Computed values

With PBE, we obtain for SnWO5 (I4mm) a lowest zone-center optical phonon frequency (negative if imaginary) of -154.7 1/cm.